Calculated properties

crystal  space group  theory  mean atomic volume [A^3/atom]
tetragonal Be2GeCN4  I-4  DFT-r2SCAN  7.6